First-principles data

According to rev-vdW-DF2, MoHCp2 adsorbed on Mo(321) (remark: some starts fell apart, so it may be short-lived) has a Mo-H bond length within the adsorbate of 1.93 Å.